DFT results

Crystal	Symmetry	Case	Functional	Remark	Result
Mg₂Rh₃Ge₂ (10-11) surface	R-3m	7.2 Å thick film	DFT (r2SCAN)	-	WF 4.3 eV
Ba₂SnBi₂	C2/m	-	DFT (r2SCAN)	-	theoretical band gap 0.0 eV
Cd₃Zn₂TeSe₄	Cm	-	Stillinger-Weber (force field)	-	mean atomic volume 27 A^3/atom
Ti₅Pt₃	Cmmm	palladium-on-platinum substitution (PdPt) (next to 4 Pt and 8 Ti), 1 out of 12	mBEEF	-	DOS near EF (about ±0.4 eV) 1.158 states/eV per atom
SrTiF₅	C2/c	lead-on-titanium substitution (PbTi), 1 out of 4	SevenNet-l3i5 (machine-learned potential)	-	substitution energy E_sub 2.4 eV
ZrIrP	Pnma	(100) surface, 9.7 Å film	DFT (r2SCAN)	-	WF 4.6 eV
CdAlSbS	R3m	-	r2SCAN+SOC	-	theoretical band gap 0.5 eV
Sc₄FeRh₃	I4/mmm	-	DFT-PBEsol	without LO-TO splitting	highest Γ-point phonon frequency 333 1/cm
hexagonal VSi₂	-	-	DFT (LDA)	-	DOS near EF (about ±0.4 eV) 0.468 states/eV per atom
Sc₂RuGeSi (010) surface	C2/m	6.1 Å thick film	hybrid DFT (HSE06)	-	DOS near EF (about ±0.2 eV) 0.467 states/eV per atom
YGeS (101) surface	P4/nmm	10.3 Å thick film	hybrid DFT (HSE06)	doubtful	WF 4.3 eV
Ti₄WCo₃ (110) surface	P4/mmm	8.5 Å thick film	r2SCAN+rVV10	-	γ_surf 2.5 J/m2